Computed values

When a Hf atom (in Cl3Hf; bonded to 3 Cl, and to 2 N and Ga of the surface) of the adsorbed product of the step HfCl4 → HfCl3* + Cl* on bare GaN(10-10) (coverage 1.01 per nm²) is calculated with r²SCAN ΔSCF on r²SCAN+rVV10 geometries (remark: not checked against measurements; the product may have lower forms; less sure, as electrons probably drifted into a level that the hole pulls down; less sure for a transition metal in a compound), the core-level Hf 4f7/2 binding-energy shift (relative to Hf bonded to 4 Cl in gaseous HfCl4) is -2.18 eV and the final-state (screening) part of the Hf 4f7/2 shift (relative to Hf bonded to 4 Cl in gaseous HfCl4) is -1.75 eV. We ran r²SCAN + a Boltzmann size-effect model on Ga (space group Cmcm) ((100) single crystal, transport along [001], fully diffuse surface scattering (p = 0)) (remark: the lattice has imaginary phonons at 295 K in one or more functionals) and found that its thin-film resistivity at 295 K (5 nm thick) is 11.6 μΩ cm, its thin-film resistivity at 295 K (10 nm thick) is 9.60 μΩ cm and its thin-film resistivity at 295 K (20 nm thick) is 8.59 μΩ cm. We ran scalar-relativistic r²SCAN on the isolated neutral Ca–W diatomic system (lowest-lying state found, rV(r)/(Z_1Z_2) in atomic units) (remark: not checked against measurements) and found that its screening function (0.7 Å apart) is 0.0204, its screening function (0.8 Å apart) is 0.0139 and its screening function (0.9 Å apart) is 0.00951. We ran r²SCAN-D4//PBE0-D3(BJ) on the gas-phase reaction Mo(OMe)6 + NH3 → Mo(NH2)(OMe)5 + MeOH (remark: not checked against measurements) and found that its reaction enthalpy at 298 K is 52.5 kJ/mol. When polar orthorhombic (Pca21) ZrO2 with Ti on 6.25% of the cation sites ((111) film with εxx = εyy = +3% in the film plane, one Zr30Ti2O64 SQS supercell, homogeneous reversal via space group Pbcm, O atoms traversing the cation planes) is calculated with DFT-LDA (remark: not checked against measurements; the polar phase is strongly distorted), the switching barrier is 161.1 meV per formula unit, the energy of the reversed state relative to the start, with the dopants left in place is 6.5 meV per formula unit and the spontaneous polarization (half the charge switched along c) is 76.6 μC/cm². We ran scalar-relativistic MP2 on the isolated neutral Mn–Bi diatomic system (lowest state found, referenced to the free atoms) (remark: not checked against measurements; lacks spin-orbit coupling, which matters here) and found that its interaction energy (1 Å apart) is 198.3 eV, its interaction energy (1.1 Å apart) is 131.3 eV, its interaction energy (1.2 Å apart) is 87.66 eV, its interaction energy (1.4 Å apart) is 38.76 eV, its interaction energy (1.5 Å apart) is 25.70 eV and its interaction energy (1.6 Å apart) is 17.15 eV. We ran r²SCAN + Boltzmann transport with a constant mean free path on AlTiAu2 (space group Fm-3m) (crystal structure from r2SCAN) (remark: this method missed its lab check; the lattice has imaginary phonons at 295 K in one or more functionals) and found that its apparent carrier density from the size of the mean Hall coefficient at 295 K is 1.62 ×10²² cm⁻³ and its Hall mobility at 295 K per nm of mean free path is 2.88 cm²/(V s). We ran PBEsol (partly with r²SCAN force constants) + T-matrix and Boltzmann transport on Au on Zn's site in ZnInGaO4 (space group R3m) (ordered model, charge +1, no free-carrier scattering, 1e20 defects/cm³, averaged over directions) (remark: the same calculation in r2SCAN missed its lab check on dopants that give free carriers; the defect's scattering is probably a little low; the real, disordered material conducts heat much less well) and found that its lattice thermal conductivity at 300 K (with only the defect's force-constant change) is 19.4 W/(m K). We ran r2SCAN meta-GGA on a Zn atom (bonded to 4 O at 1.88 to 2.08 Å) in a-In-Zn-O (cation ratio In:Zn = 2:1) (sample 2, generated by quenching, no defect introduced) (remark: such values missed their lab check; a learned potential made the glass) and found that its quadrupole coupling C_Q of ⁶⁷Zn is 32.0 MHz and its field-gradient asymmetry η is 0.10. When an O vacancy holding two H in amorphous In2O3 (EF = E_CBM, μ referenced to ½O2 and ½H2) is calculated with HSE06 (relaxed in HSE06) (remark: a learned potential made the glass; not checked against measurements), the standard deviation over sites of the formation energy (charge +2) is 0.32 eV and the standard deviation over sites of the formation energy (charge 0) is 0.54 eV. We ran scalar-relativistic r²SCAN on the isolated neutral Ti–Lu diatomic system (lowest state found, head-on (180° c.m. scattering), c.m. energies) (remark: not checked against measurements; r2SCAN's free Ti atom has a configuration that isn't the lowest in CCSD(T)) and found that its distance of closest approach (at 1 eV) is 1.882 Å, its distance of closest approach (at 3 eV) is 1.741 Å, its distance of closest approach (at 10 eV) is 1.533 Å, its distance of closest approach (at 30 eV) is 1.309 Å and its distance of closest approach (at 100 eV) is 1.049 Å. When the transition state of the gas-phase silylation Nb(CH3)3Cl2 + SiH4 → Nb(SiH3)(CH3)2Cl2 + CH4 (singlet path) is calculated with ωB97X-D3(BJ), the Nb-C distance (breaking bond) is 2.35 Å, the Nb-C Mayer bond order (breaking bond) is 0.78, the H-Si distance (breaking bond) is 1.71 Å, the H-Si Mayer bond order (breaking bond) is 0.38, the Nb-Si distance (forming bond) is 2.66 Å and the Nb-Si Mayer bond order (forming bond) is 0.62. When the gas-phase oxidative addition RhCp(CO) + HCl → RhHCpCl(CO) is calculated with r²SCAN-D4//ωB97X-D3(BJ) (remark: the same calculation in ωB97M-V missed its lab check on transition metals' reaction enthalpies), the reaction enthalpy at 298 K is -174.6 kJ/mol. We ran ωB97M-V/SMD//B3LYP-D4 on the 3rd TS of Ge-Sn scission in GeSn wet etching (etchant HF, water solvent, cluster model GeF3-SnH3) (3 further explicit waters, etchant at 1 mol/L, associative path; at this point: Ge-Sn breaks) and found that its Ge-Sn Wiberg bond order (bond to the leaving group) is 0.08, its intrinsic atomic orbital charge on the central Ge is 1.93 e and its intrinsic atomic orbital charge on the leaving Sn is -0.08 e. We ran r²SCAN+rVV10 on a free-standing (100) film of 6 cation layers cut from antipolar orthorhombic (Pbca) Hf0.5Zr0.5O2 (indexed on a 10.0 × 5.2 × 5.1 Å cell, Hf and Zr in alternate planes, 1×2 cell, bare) (remark: not checked against measurements) and found that its mean bond length of O bound to 2 cations (at the surface) is 1.98 Å, its mean Bader charge of O bound to 2 cations (at the surface) is -1.23 e, its mean bond length of O bound to 4 cations (at the surface) is 2.22 Å and its mean Bader charge of O bound to 4 cations (at the surface) is -1.37 e. When an In atom (bonded to 7 O; 3.27 Å from the defect) at interstitial H (charge -1; as a hydroxyl; nearest metals Zn at 2.6 Å, In at 2.7 Å, In at 2.8 Å, In at 3.0 Å and Ga at 3.2 Å) in amorphous multicomponent oxide with In, Ga and Zn cations in a mole ratio of 2:2:1 is calculated with r2SCAN meta-GGA (remark: not checked against measurements; a learned potential made the glass; metals trap two of the electrons, and in HSE06 such forms are almost never as stable as charge +1; includes a lasting rearrangement of the glass; without the cell's charged background, about 0.2 eV higher per unit of positive charge; with the core hole its sign may differ), the initial-state In 1s binding-energy shift (relative to its element's mean in the defect-free film) is -0.06 eV and the initial-state In 1s binding-energy shift (relative to the same atom without the defect) is 0.05 eV. We ran PBEsol ΔSCF on r²SCAN+rVV10 geometries on a surface Ni atom (bonded to 5 Si, and to Al of the adsorbate; 0.1 Å below the adsorbate-free surface's top heavy atom) beside reacted AlEt3 (split into C4H10Al (on Ni) and C2H5 (on Si)) on clean NiSi(010) (Pnma setting, b the shortest axis) (adsorbate coverage of 0.89 per nm²) (remark: its lab check passed, but had no case like this; the thin slab distorts; the surface is metastable, as it has a lower form; other products may be lower) and found that its core-level Ni 2p3/2 binding-energy shift (relative to the substrate's own line) is -0.52 eV. We ran r²SCAN+rVV10//rev-vdW-DF2 on an adlayer of TiCp on Si-terminated TiSi(210) (axes b < c < a) (1.95 nm² surface supercell) (remark: not checked against measurements; may include the slab's own magnetism) and found that its mean formation energy per adsorbate (3.1 per nm², against Ti(s), CH4(g) and H2(g)) is 4.71 eV. We ran ωB97X-D3(BJ) on the product complex for the gas-phase ligand-exchange reaction SiH2I2 + Al(CH3)3 → SiHI2CH3 + AlH(CH3)2 (2S+1 = 1) and found that its Si-H distance (bond that the reaction breaks) is 2.90 Å, its Si-H Mayer bond order (bond that the reaction breaks) is 0.05, its Al-C distance (bond that the reaction breaks) is 3.89 Å, its Al-C Mayer bond order (bond that the reaction breaks) is 0.00, its Si-C distance (bond that the reaction forms) is 1.85 Å and its Si-C Mayer bond order (bond that the reaction forms) is 1.17. When the transition state of the gas-phase silylation WCl5 + SiHCl3 → W(SiCl3)Cl4 + HCl (doublet path) is calculated with ωB97X-V, the magnitude of the imaginary frequency is 862 cm-1, the W-H distance (additional bond between the two reactants) is 1.97 Å, the W-H Mayer bond order (additional bond between the two reactants) is 0.21, the total Hirshfeld charge on the first reactant's atoms is 0.02 e and the net spin population on the first reactant's atoms is 0.94. We ran r²SCAN+rVV10 on the reaction Si-H* + PH2(tBu) → Si-PH2* + isobutane (PH2(tBu) = (tert-butyl)phosphine) on Si(110), with one H on each top Si atom (1.25 nm² cell) (remark: this method missed its lab check on barriers; from a constrained structure, not a true saddle) and found that its activation barrier (from the adsorbed state) is 3.59 eV and its transition-state energy (relative to the separated reactants) is 3.29 eV. When gaseous ZrI3⁺ (singlet, cation of: zirconium triiodide) is calculated with ωB97X-D3(BJ), the Zr-I distance (center to ligand) is 2.574 Å and the I-Zr-I angle is 110 degrees. When the etch step (*N)2SiF2 + HF(g) + HF(g) → (*N)SiF3 + *NH + HF(g) (HF breaking the Si-N back bond, with a second HF as the proton's relay; once the site has reacted with 1 HF) on amorphous Si3N4 with F and NH surface densities of 4.3 and 4.3 nm⁻², respectively (Si site, starting coordination 2 F (1.58, 1.58 Å) + 2 N (1.72, 1.74 Å), rupture of the 1.72 Å bond, lateral cell area 1.16 nm²) is calculated with r²SCAN+rVV10 (remark: one patch of a glass that a learned potential made; one site of one small amorphous model; the saddle covers only part of the step; the surface is metastable, as it has a lower form), the change in the cell's outward dipole (at the transition state, from the surface before the step) is -0.47 e Å, the Hirshfeld charge of the reacting N atom (at the transition state) is -0.26 e and the Hirshfeld charge of the reacting Si atom (at the transition state) is 0.57 e. We ran RPBE//rev-vdW-DF2 on the reaction Ru(cymene)(tmm)(g) + 4 CH3CH2OH(g) → Ru(s) + 4 CH3CHO(g) + 7 C2H4(g) (cymene: p-cymene, tmm: trimethylenemethane) (remark: this method missed its lab check, putting depositions too far uphill) and found that its electronic reaction energy is 3.69 eV, its reaction free energy with each gas at 1 bar (200 °C) is -2.00 eV, its reaction free energy with each gas at 1 bar (300 °C) is -3.02 eV and its reaction free energy with each gas at 1 bar (400 °C) is -4.03 eV. When the reaction O-H* + SiHCl3 → O-SiHCl2* + HCl on amorphous SiO2 with 4.1 OH per nm² (1.45 nm² cell, gas at 10 Pa) is calculated with transition-state theory on ωB97M-V//r²SCAN+rVV10 (remark: r2SCAN+rVV10 missed its lab check on sticking probabilities; one patch of a glass that a learned potential made; the reference surface relaxed to a lower form; the slab has a lower form), the log10 of the reverse rate constant in s⁻¹ (250 °C) is 2.1 and the log10 of the reaction probability per collision (250 °C) is -7.9. When the vacancy left by removing a top Ga atom (originally bonded to 5 F) and 3 F on fivefold-coordinated site on GaF3(01-12) (surface unit cell of 2.01 nm²) is calculated with r²SCAN+rVV10 (remark: not checked against measurements), the change in energy once the other metal atoms can change sites is -0.32 eV. When an additional gallium atom in the amorphous Ta2N matrix (relaxed from the largest voids, site-averaged) is calculated with r2SCAN meta-GGA (remark: not checked against measurements; a learned potential made the glass), the solution energy (against bulk Ga) is -0.23 eV. When a V_Mo substitution paired with a neighbouring Te vacancy in unsupported monolayer 2H-MoTe2 is calculated with r²SCAN+rVV10 + SOC (remark: such values missed their lab check), the transition level above valence band (-1/-2) is 1.29 eV, the transition level below conduction band (-1/-2) is -0.25 eV and the transition level relative to the vacuum level (-1/-2) is -3.65 eV. We ran ωB97M-V//ωB97X-D3(BJ) on gaseous GaFCl2 (name: dichlorofluorogallium) and found that its vertical ionization energy is 12.34 eV. When TiO2 in the rutile structure ((101) film strained 25% of the way to the lattice of RhO2, space group P21/c, the ideal rutile cell's axes) is calculated with GGA-PBEsol (remark: not checked against measurements; its symmetry isn't settled), the lattice constant a is 4.596 Å, the lattice constant b is 4.562 Å, the lattice constant c is 2.942 Å, the volume per formula unit is 30.84 Å³ and the largest deviation of a cell angle from 90° is 0.3 degrees. When the reaction cyclo[C(CH2CH3)(O)CHCHCHCH]* → (EtCp)* + O* on Rh(211) is calculated with rev-vdW-DF2, the C-O distance in the transition state (breaking bond) is 1.93 Å, the magnitude of the transition state's imaginary frequency (rigid slab) is 302 cm-1, the net Bader charge on the adsorbate in the transition state is -0.67 e and the zero-point correction to the forward barrier is -0.04 eV. When the gas-phase reaction TiCp2(OiPr)2 → TiCp2H(OiPr) + Me2CO is calculated with ωB97M(2)//PBE0-D3(BJ) (remark: not checked against measurements), the reaction enthalpy at 298 K is 124.7 kJ/mol.